Calculations on a neutral vacancy on the rhodium sublattice (VRh) in MgMoRh$_{2}$ [P4/mmm, No. 123] (32-atom cell) with HSE06 hybrid DFT yield a DOS within ~0.4 eV of E$_{F}$ of 0.533 states/eV per atom.

Calculations on a magnesium-on-copper substitution (MgCu) (site 1 of 2) in Cu$_{2}$ZnSnO$_{4}$ [Pmm2, No. 25] (1 in 8) with DFT-LDA (remark: doubtful: the cells may differ in a second way, such as a distortion that only some of them made, so their differences needn't come from the stated change) yield a DOS within ~0.4 eV of E$_{F}$ of 0.383 states/eV per atom.

Calculations on a hafnium-on-indium substitution (HfIn) in Ti$_{2}$InN MAX phase (25% Hf) with HSE06 hybrid DFT yield a DOS within ~0.4 eV of E$_{F}$ of 0.452 states/eV per atom.

Calculations on Mg2Mo3O8 [P63mc] with DFT (PBEsol) (remark: doubtful: a label or description may not fit the structure that was computed) yield a DOS within ~0.4 eV of E$_{F}$ of 0.076 states/eV per atom.

With WC, we obtain for a neutral vacancy on the phosphorus sublattice (VP) (next to 6 Co and 3 Sc) in ScCoP [P31m, No. 157] (27-atom cell) a DOS within ~0.4 eV of E$_{F}$ of 0.622 states/eV per atom and a spin polarization around the Fermi energy of -5.63 %.

With DFT (PBEsol), we obtain for FeAg$_{6}$Cu$_{2}$ [Fmmm, No. 69] a DOS within ~0.4 eV of E$_{F}$ of 0.642 states/eV per atom, a spin polarization around the Fermi energy of -58.19 % and a largest atomic spin magnetic moment of 2.895 μ_B.

Calculations on an iron-on-molybdenum substitution (FeMo) (site 1 of 2) in δ-MoN [P6$_{3}$mc, No. 186] (1 in 16) with rMS-RPBEl yield a DOS within ~0.4 eV of E$_{F}$ of 0.395 states/eV per atom, a spin polarization around the Fermi energy of -0.57 %, a net μ$_{spin}$ per cell of 2.024 μ_B and a largest atomic spin magnetic moment of 2.767 μ_B.

With optB88-vdW, we obtain for SnPtS$_{3}$Te [Cm, No. 8] a DOS within ~0.4 eV of E$_{F}$ of 0.165 states/eV per atom.

Calculations on CaAu$_{7}$ [Fm$\bar{3}$m, No. 225] with HISS yield a DOS within ~0.4 eV of E$_{F}$ of 0.279 states/eV per atom.

Calculations on Sc4CBiPb [Cmcm] with N12 yield a DOS within ~0.4 eV of E$_{F}$ of 0.631 states/eV per atom.

Calculations on Hf$_{4}$TaSe$_{10}$ [P$\bar{3}$m1, No. 164] with HSE06+D3(BJ) yield a DOS within ~0.4 eV of E$_{F}$ of 0.152 states/eV per atom.

With AM05, we obtain for Hf substituting for Zr (14-fold site) in Zr6TiBi2 [P-62m] (8.33% Hf) a DOS within ~0.4 eV of E$_{F}$ of 0.817 states/eV per atom.

With AM05, we obtain for a neutral Pd vacancy (site 3 of 5) in La3TiPd12 [P4/mmm] (32-atom cell) a DOS within ~0.4 eV of E$_{F}$ of 0.300 states/eV per atom.

Calculations on a neutral vacancy on the copper sublattice (VCu) (next to 4 Ag and 8 Cu) in AgCu$_{3}$ [P4/mmm, No. 123] (32-atom cell) with HSE06 hybrid DFT yield a DOS within ~0.4 eV of E$_{F}$ of 0.235 states/eV per atom.

With HSE12s, we obtain for Sr$_{4}$Cu$_{15}$AgAs$_{8}$ [Cm, No. 8] a DOS within ~0.4 eV of E$_{F}$ of 0.142 states/eV per atom.

With HISS, we obtain for I substituting for Te (site 4 of 4) in NbWMo2Te8 [P-6m2] (1 in 32) (remark: doubtful: the cells may differ in a second way, such as a distortion that only some of them made, so their differences needn't come from the stated change) a DOS within ~0.4 eV of E$_{F}$ of 0.214 states/eV per atom.